First-principles data

| formula | space group | system | expt. | method | remark | result |
|---|---|---|---|---|---|---|
| HfWS2Se2 | C2/m, monoclinic | - | - | r2SCAN+rVV10 | - | minimum optical phonon frequency ω_min at the Γ point (imaginary modes negative) 64.77 1/cm |
| Rb2TeBr4I2 | C2/m, monoclinic | - | - | PBEsol | - | minimum optical phonon frequency ω_min at the Γ point (imaginary modes negative) 22.72 1/cm; average electronic part of the relative permittivity 4.691; n_avg (long-wavelength limit, mean over directions) 2.166 |
| hexagonal cadmium telluride | - | - | - | Stillinger-Weber (force field) | - | minimum optical phonon frequency ω_min at the Γ point (imaginary modes negative) 47.63 1/cm |
| intermetallic Zr4Ta4CuAu3 | I4mm, tetragonal | - | - | MACE-MPA-0 (machine-learned potential) | - | minimum optical phonon frequency ω_min at the Γ point (imaginary modes negative) 47.19 1/cm |
| zinc niobium boride ZnNb2B6 | P6/mmm, hexagonal | - | - | HSE06 | - | minimum optical phonon frequency ω_min at the Γ point (imaginary modes negative) 127.2 1/cm |
| Y2GeO5 | Cmc21 | - | Y2GeO5 (phase not stated): refractive index 1.848 | r2SCAN | - | minimum optical phonon frequency ω_min at the Γ point (imaginary modes negative) 85.08 1/cm; average electronic part of the relative permittivity 3.736; n_avg (long-wavelength limit, mean over directions) 1.933 |
| GaVO4 | I41/amd | on the lattice of ScVO4 | - | PBEsol | - | minimum optical phonon frequency ω_min at the Γ point (imaginary modes negative) -78.51 1/cm; average electronic part of the relative permittivity 5.505; n_avg (long-wavelength limit, mean over directions) 2.346; birefringence n_∥ − n_⊥ relative to the optic axis 0.062 |
| strontium iridium aluminum silicide Sr2Ir2AlSi | P4mm, tetragonal | -1.5% biaxial strain in the (001) plane | - | MACE-MPA-0 (machine-learned potential) | - | minimum optical phonon frequency ω_min at the Γ point (imaginary modes negative) 89.15 1/cm |
| copper(I) selenide (Cu2Se) | C2/m, monoclinic | - | - | rVV10 | - | minimum optical phonon frequency ω_min at the Γ point (imaginary modes negative) 56.15 1/cm |
| strontium rhodium silicide SrRhSi | P4/nmm, tetragonal | - | - | r2SCAN | - | minimum optical phonon frequency ω_min at the Γ point (imaginary modes negative) 91.17 1/cm |
| cesium lithium aluminum chloride Cs2LiAlCl6 | Fm-3m, cubic | +1.5% biaxial strain in the (111) plane | - | PBEsol | - | minimum optical phonon frequency ω_min at the Γ point (imaginary modes negative) 54.76 1/cm |
| cadmium mercury zinc sulfide CdHgZn2S4 | Cm, monoclinic | at 4 GPa | - | SevenNet-0 (machine-learned potential) | - | minimum optical phonon frequency ω_min at the Γ point (imaginary modes negative) 31.57 1/cm |
| ZnAl2O4 spinel | Fd-3m | -2.25% uniaxial strain along [110] | - | rigid-ion Morse (force field) | - | minimum optical phonon frequency ω_min at the Γ point (imaginary modes negative) 190.7 1/cm |
| Sr3Ga3Ge2SbO14 | P321 | -1.5% biaxial strain in the (0001) plane | - | r2SCAN+D3(BJ) | - | minimum optical phonon frequency ω_min at the Γ point (imaginary modes negative) 46.08 1/cm; average electronic part of the relative permittivity 3.270; n_avg (long-wavelength limit, mean over directions) 1.808; birefringence n_∥ − n_⊥ relative to the optic axis 0.042 |
| MnPd5 | P-62m | +2.25% shear strain between [1-100] and [11-20] | - | PBEsol | not the ground state | minimum optical phonon frequency ω_min at the Γ point (imaginary modes negative) 100.1 1/cm |
| FeIrCu2 | P4mm | - | - | HSE06 | not the ground state | minimum optical phonon frequency ω_min at the Γ point (imaginary modes negative) 99.91 1/cm |
| intermetallic CoPdNi4 | P3m1, trigonal | +2.4% uniaxial strain along [11-20], other dimensions held | - | PBEsol | - | minimum optical phonon frequency ω_min at the Γ point (imaginary modes negative) 65.43 1/cm |
| strontium titanium lead oxide Sr2TiPbO6 | C2/m, monoclinic | - | - | MACE-MPA-0 (machine-learned potential) | - | minimum optical phonon frequency ω_min at the Γ point (imaginary modes negative) 73.32 1/cm |
| Eu2HfZrP4 | P2/m | - | - | PBEsol | not the ground state | minimum optical phonon frequency ω_min at the Γ point (imaginary modes negative) 95.42 1/cm |
| nickel germanide (NiGe) | P63/mmc, hexagonal | - | - | PET-OMat-S (machine-learned potential) | - | minimum optical phonon frequency ω_min at the Γ point (imaginary modes negative) 162.4 1/cm |
| HfZrSe2Te2 | C2/m, monoclinic | -2.4% biaxial strain in the (100) plane | - | r2SCAN+D3(BJ) | - | minimum optical phonon frequency ω_min at the Γ point (imaginary modes negative) 65.84 1/cm |
| Al3PAs2 | I-4m2, tetragonal | +0.8% biaxial strain in the (110) plane | - | GFN1-xTB (tight binding) | - | minimum optical phonon frequency ω_min at the Γ point (imaginary modes negative) 62.28 1/cm |
| Sr2NaLaIr | P4/mmm | - | - | PET-MAD-S 1.6 (machine-learned potential) | - | minimum optical phonon frequency ω_min at the Γ point (imaginary modes negative) 46.92 1/cm |
| Cd2Zn5O7 | R3m | - | - | PBEsol | - | minimum optical phonon frequency ω_min at the Γ point (imaginary modes negative) 25.84 1/cm |
| ordered Hf0.75Zr0.25N | P4/mmm, tetragonal | - | - | HSE06 | - | minimum optical phonon frequency ω_min at the Γ point (imaginary modes negative) 110.8 1/cm |
| RbTaF3 | Pm-3m | -2.25% biaxial strain in the (001) plane | - | PBEsol | - | minimum optical phonon frequency ω_min at the Γ point (imaginary modes negative) 72.45 1/cm |
| intermetallic HfMoCo4 | F-43m, cubic | - | - | SevenNet-l3i5 (machine-learned potential) | - | minimum optical phonon frequency ω_min at the Γ point (imaginary modes negative) 71.38 1/cm |
| Pb3HgS2Se2 | R3m | - | - | PBEsol | - | minimum optical phonon frequency ω_min at the Γ point (imaginary modes negative) 38.16 1/cm |
| NbSiC | P4/nmm | - | - | PBEsol | - | minimum optical phonon frequency ω_min at the Γ point (imaginary modes negative) 112.9 1/cm |
| Li2BiSbTe4 | P2/m, monoclinic | - | - | SevenNet-0 (machine-learned potential) | - | minimum optical phonon frequency ω_min at the Γ point (imaginary modes negative) 38.08 1/cm |
| Sr2TiGeO6 | Fm-3m, cubic | - | - | r2SCAN | - | minimum optical phonon frequency ω_min at the Γ point (imaginary modes negative) 81.68 1/cm; κ_l,avg (300 K) 9.647 W/(m·K); directionally averaged lattice thermal conductivity at 300 K without isotope scattering 9.721 W/(m·K) |
| NbWC | P4/nmm | - | - | PBEsol | - | minimum optical phonon frequency ω_min at the Γ point (imaginary modes negative) 109.7 1/cm; basal-plane ρ_e-ph at 300 K 25.35 micro-ohm cm; phonon-limited resistivity along the c axis at 300 K 22.14 micro-ohm cm; dimensionless electron–phonon coupling λ_el-ph 0.874; electron MFP at 300 K 4.129 nm |